Computed values

PBEsol ΔSCF on r2SCAN geometries predicts that a defect pair of a monovacancy and a substitutional Sn dopant in c-silicon (charge -2, atom: Sn with 6 Si at 2.81 Å, part of the defect) (remark: such values missed their lab check, which had only other elements; one k-point can split like atoms by about 0.3 eV) has a Sn 3d core-level shift with respect to Sn_Si in the 0 charge state of -0.47 eV.
r2SCAN+rVV10 gives dicobalt hexacarbonyl tert-butylacetylene adsorbed on bare monoclinic HfO2(-111) (coverage 0.76 per nm², intact) (remark: at best metastable, as a reacted form is lower in r2SCAN+rVV10) an adsorbate net charge from Bader analysis of -0.22 e and a vacuum-level change caused by the adsorbate of -0.06 eV.
r²SCAN predicts that a Ga atom (bonded to 4 O; 3.97 Å from the defect) at an O vacancy (charge 0; the missing O was bonded to 1 Ga and 3 Zn; nearest metals Ga at 1.6 Å, Zn at 1.7 Å, Zn at 2.5 Å, Zn at 2.6 Å and Zn at 3.7 Å) in reduced-density amorphous InGaZnO4 (ρ = 5.24 g cm⁻³) (remark: not checked against measurements; a learned potential made the glass; with the core hole its sign may differ) has an initial-state ΔBE(Ga 1s) vs. the Ga mean in the defect-free film of -0.03 eV and a defect-induced initial-state shift in the Ga 1s binding energy of the same atom of 0.02 eV.
optB88-vdW//rev-vdW-DF2 gives the reaction MoHCp(CO)3(g) + 10 N2O(g) → Mo(s) + 5 CO2(g) + 3 CO(g) + 3 H2(g) + 10 N2(g) (remark: this method missed its lab check, putting depositions too far uphill) a reaction energy without zero-point or thermal corrections of -21.27 eV, a Gibbs free energy change at 200 °C for gaseous reactants and products each at 1 bar of -29.02 eV, a Gibbs free energy change at 300 °C for gaseous reactants and products each at 1 bar of -30.41 eV and a Gibbs free energy change at 400 °C for gaseous reactants and products each at 1 bar of -31.83 eV.